Simulation summary

[PET-OMAD-S (machine-learned potential)] Zn3MgNa2Rb2P4 [#42]: Debye characteristic temperature from elastic data = 246.5 K